DFT results

Compound  Symmetry  System  Method  ¹¹⁵In nuclear quadrupole coupling constant [MHz]  net unpaired spin inside the atomic Voronoi polyhedron [electrons]
monoclinic indium gallium zinc oxide  P2/m  N–vacancy complex ($\mathrm{N_{O}}$–$\mathrm{Va_{In}}$), Ga and Zn ordered in rows, charge 0, spin 1, on the In site with 6 O at a mean 2.19 Å and the O site with 1 Ga and 3 In at a mean 2.15 Å, about C1 symmetry, nucleus: In with 5 O at 2.09 to 2.26 Å and 1 N at 2.45 Å, 2.45 Å from the atom with the most spin  r2SCAN on HSE06 geometries  203  0.035